Computed values

| compound | case | method | remark | closest O···Ti contact, O of the molecule to Ti of the surface [Å] | h(Ru) of the precursor above the uppermost heavy atom of the unperturbed layer [Å] | Bader net charge of the adsorbate [e] |
|---|---|---|---|---|---|---|
| clean TiN(100) surface | tricarbonyl(trimethylenemethane)ruthenium adsorbed on a full inhibitor layer of 1,2-ethanedithiol (bound by ethanedithiol → C2H5S2* + ½ H2; 3.4 per nm²), A = 1.78 nm² per cell | r²SCAN+rVV10 | its electronic state is in doubt; the reference layer relaxed to a lower form | 2.87 | 1.9 | -0.06 |